DFT results

* amorphous SiO2 with 4.1 OH per nm², Mo(C6H6)2 adsorbed, 1.45 nm² cell: r2SCAN+rVV10 (remark: one patch of a glass that a learned potential made; the slab has a lower form) nearest-neighbor distance from the molecule's Mo to surface H 2.81 Å, net molecular charge in the adsorbed state (Bader partitioning) 0.11 e
* amorphous Al2O3 with 7.2 OH/nm², bis(cyclopentadienyl)dihydridomolybdenum adsorbed on a full inhibitor layer of bis(dimethylamino)dimethylsilane (bound by SiMe2(NMe2)2 + H* → SiC4H12N* + C2H7N; 1.8 per nm²), less one molecule per cell,, 1.11 nm² cell: r2SCAN+rVV10 (remark: one patch of a glass that a learned potential made; the slab has a lower form) nearest-neighbor distance from the molecule's Mo to surface H 2.63 Å, vertical position of the precursor's Mo atom relative to the topmost non-hydrogen atom of the unperturbed layer, positive above -0.2 Å, net molecular charge in the adsorbed state (Bader partitioning) 0.05 e
* amorphous Ta2O5 with 4.7 OH/nm², Mo(C6H6)2 adsorbed, 1.27 nm² cell: r2SCAN+rVV10 (remark: one patch of a glass that a learned potential made; the slab has a lower form) nearest-neighbor distance from the molecule's Mo to surface H 2.99 Å, net molecular charge in the adsorbed state (Bader partitioning) 0.11 e
* Cu2O(100) with 5.6 bridging OH per nm² (a model of copper's native oxide), bis(cyclopentadienyl)dihydridomolybdenum adsorbed, 1.43 nm² cell: r2SCAN+rVV10 nearest-neighbor distance from the molecule's Mo to surface H 2.78 Å, max. Δd/d_0 of the molecule's Mo-C bonds on adsorption 5 %, net molecular charge in the adsorbed state (Bader partitioning) 0.04 e